Formula & Case & Functional & Remark & O-vacancy filling reaction energy vs. ½N$_{2}$ (q$_{empty}$ = 0, q$_{filled}$ = -1, E$_{F}$ at CBM, favorable below zero) [eV] & O-vacancy filling reaction energy vs. ½N$_{2}$ (q$_{empty}$ = +2, q$_{filled}$ = -1, E$_{F}$ at CBM, favorable below zero) [eV] \\
\hline
N_O in low-density a-InGaZnO$_{4}$ (5.24 g/cm³) & O site originally coordinated by two Ga at 1.86 and 1.88 Å and one Zn at 2.04 Å & HISS & a learned potential made the glass; not checked against measurements, and a related check on crystals missed; one site in one model & -0.81 & -1.02 \\